Compound	Symmetry	System	Method	Result
Lu4S3O4	Amm2, No. 38	-	HSE06	theoretical smallest direct gap 2.894 eV; hole mass (harmonic mean over directions) 0.717 m_e
LiScAlBiO6	R3	+3% uniaxial strain along [1-100], other dimensions held	HSE06	theoretical smallest direct gap 2.663 eV
Mg2Zn2S3Se	Pm	-1.6% uniaxial strain along [010]	HSE06	theoretical smallest direct gap 3.330 eV
SrInSnH	P3m1, No. 156	-	B3PW91	theoretical smallest direct gap 1.483 eV
Pb5CdS5Se	P3m1, No. 156	ε_[0001] = +2%, uniaxial	TPSS	theoretical smallest direct gap 0.709 eV
ZnScTlSSe3	P1, No. 1	-	HSE06	theoretical smallest direct gap 2.258 eV
Te2Se	P63mc	-	evGW0@PBEsol	theoretical smallest direct gap 0.770 eV
NbN	I4_1md, No. 109	-	LDA	theoretical smallest direct gap 0.608 eV
Hf2SnS6	P-3m1, No. 164	at a pressure of 1 GPa	r²SCAN+D3(BJ)	theoretical smallest direct gap 2.043 eV
Ba2ZrPbO6	Fm-3m, No. 225	-	HSE06	theoretical smallest direct gap 3.894 eV
Ba2Ta2O7	Imma, No. 74	+2.4% shear deformation between [001] and [010]	GW (G₀W₀@HSE06)	theoretical smallest direct gap 5.180 eV
Al7P2As3Sb2	R3m, No. 160	-	PBEsol	theoretical smallest direct gap 0.519 eV